{"formula": "monolayer WTeS stacked on monolayer PdSe2", "xc": "r²SCAN+rVV10 with HSE06 band edges", "conduction band offset of WTeS with respect to PdSe2 [eV]": -0.656}
{"formula": "monolayer HfSSe stacked on monolayer WS2", "xc": "r²SCAN+rVV10 with HSE06 band edges", "conduction band offset of HfSSe with respect to WS2 [eV]": -0.973}
{"formula": "monolayer WSSe stacked on monolayer ZrS2", "xc": "r²SCAN+rVV10 with HSE06 band edges", "conduction band offset of WSSe with respect to ZrS2 [eV]": 1.628}
{"formula": "monolayer WSi2N4 stacked on monolayer SnS2", "xc": "r²SCAN+rVV10 with HSE06 band edges", "conduction band offset of WSi2N4 with respect to SnS2 [eV]": 1.961}
{"formula": "WS2 on SnSe", "xc": "r²SCAN+rVV10 with HSE06 band edges", "conduction band offset of WS2 with respect to SnSe [eV]": -0.548}
{"formula": "monolayer MoxW1−xTe2 (x = 0.25) stacked on monolayer BiOBr", "xc": "r²SCAN+rVV10 with HSE06 band edges", "remark": "unreliable, as it has next to no gap", "conduction band offset of Mo0.25W0.75Te2 with respect to BiOBr [eV]": 1.249}
{"formula": "monolayer In2Se3-oct stacked on monolayer Cu2WS4", "xc": "r²SCAN+rVV10 with HSE06 band edges", "conduction band offset of In2Se3-oct with respect to Cu2WS4 [eV]": -1.483}
{"formula": "monolayer GeI2 stacked on monolayer MoTe2", "xc": "r²SCAN+rVV10 with HSE06 band edges", "conduction band offset of GeI2 with respect to MoTe2 [eV]": 0.100}
{"formula": "MoSSe on ZrSeS", "xc": "r²SCAN+rVV10 with HSE06 band edges", "conduction band offset of MoSSe with respect to ZrSeS [eV]": 1.184}
{"formula": "monolayer InSe stacked on monolayer ZrNCl", "xc": "r²SCAN+rVV10 with HSE06 band edges", "conduction band offset of InSe with respect to ZrNCl [eV]": 0.457}
{"formula": "CdPSe3 on PtTeSe", "xc": "r²SCAN+rVV10 with HSE06 band edges", "conduction band offset of CdPSe3 with respect to PtTeSe [eV]": 0.600}
{"formula": "monolayer BiI3 stacked on monolayer In2Se3-down", "xc": "r²SCAN+rVV10 with HSE06 band edges", "conduction band offset of BiI3 with respect to In2Se3-down [eV]": -0.651}
{"formula": "monolayer PtTe2 stacked on monolayer MoxW1−xS2 (x = 0.75)", "xc": "r²SCAN+rVV10 with HSE06 band edges", "conduction band offset of PtTe2 with respect to Mo0.75W0.25S2 [eV]": 0.084}
{"formula": "monolayer PtTeS stacked on monolayer HfSe2", "xc": "r²SCAN+rVV10 with HSE06 band edges", "conduction band offset of PtTeS with respect to HfSe2 [eV]": -0.443}
{"formula": "monolayer PtSeTe stacked on monolayer PtSSe", "xc": "r²SCAN+rVV10 with HSE06 band edges", "conduction band offset of PtSeTe with respect to PtSSe [eV]": 0.080}
{"formula": "WSe2 on ZrSeS", "xc": "r²SCAN+rVV10 with HSE06 band edges", "conduction band offset of WSe2 with respect to ZrSeS [eV]": 1.313}
{"formula": "monolayer ZrNCl stacked on monolayer phosphorene", "xc": "r²SCAN+rVV10 with HSE06 band edges", "conduction band offset of ZrNCl with respect to phosphorene [eV]": -0.699}
{"formula": "monolayer WSeS stacked on monolayer PtTe2", "xc": "r²SCAN+rVV10 with HSE06 band edges", "conduction band offset of WSeS with respect to PtTe2 [eV]": -0.009}
{"formula": "monolayer antimonene stacked on monolayer BiOBr", "xc": "r²SCAN+rVV10 with HSE06 band edges", "remark": "unreliable, as it has next to no gap", "conduction band offset of antimonene with respect to BiOBr [eV]": 1.409}
{"formula": "In2Se3-tet on MoSe2", "xc": "r²SCAN+rVV10 with HSE06 band edges", "conduction band offset of In2Se3-tet with respect to MoSe2 [eV]": -0.164}
{"formula": "monolayer ZrSe2 stacked on monolayer HfS2", "xc": "r²SCAN+rVV10 with HSE06 band edges", "conduction band offset of ZrSe2 with respect to HfS2 [eV]": -0.059}
{"formula": "monolayer WTeS stacked on monolayer MoSSe", "xc": "r²SCAN+rVV10 with HSE06 band edges", "conduction band offset of WTeS with respect to MoSSe [eV]": -0.712}
{"formula": "monolayer MoSe2 stacked on monolayer TeO2", "xc": "r²SCAN+rVV10 with HSE06 band edges", "conduction band offset of MoSe2 with respect to TeO2 [eV]": -0.840}
{"formula": "monolayer WTe2 stacked on monolayer ZrS2", "xc": "r²SCAN+rVV10 with HSE06 band edges", "remark": "unreliable, as it has next to no gap", "conduction band offset of WTe2 with respect to ZrS2 [eV]": 1.212}
{"formula": "monolayer MoSSe stacked on monolayer ZrSe2", "xc": "r²SCAN+rVV10 with HSE06 band edges", "conduction band offset of MoSSe with respect to ZrSe2 [eV]": 1.218}
{"formula": "monolayer PtTeSe stacked on monolayer ZrSe2", "xc": "r²SCAN+rVV10 with HSE06 band edges", "conduction band offset of PtTeSe with respect to ZrSe2 [eV]": 0.354}
{"formula": "monolayer WSi2N4 stacked on monolayer MoTeSe", "xc": "r²SCAN+rVV10 with HSE06 band edges", "conduction band offset of WSi2N4 with respect to MoTeSe [eV]": 1.191}
{"formula": "monolayer ZrSSe stacked on monolayer In2Se3-up", "xc": "r²SCAN+rVV10 with HSE06 band edges", "conduction band offset of ZrSSe with respect to In2Se3-up [eV]": 0.435}
{"formula": "monolayer WSeS stacked on monolayer WSSe", "xc": "r²SCAN+rVV10 with HSE06 band edges", "conduction band offset of WSeS with respect to WSSe [eV]": -0.659}
{"formula": "monolayer HfSSe stacked on monolayer WSe2", "xc": "r²SCAN+rVV10 with HSE06 band edges", "conduction band offset of HfSSe with respect to WSe2 [eV]": -1.239}
{"formula": "monolayer ZrSe2 stacked on monolayer WS2", "xc": "r²SCAN+rVV10 with HSE06 band edges", "conduction band offset of ZrSe2 with respect to WS2 [eV]": -1.086}
{"formula": "PtSSe on WSe2", "xc": "r²SCAN+rVV10 with HSE06 band edges", "conduction band offset of PtSSe with respect to WSe2 [eV]": -0.336}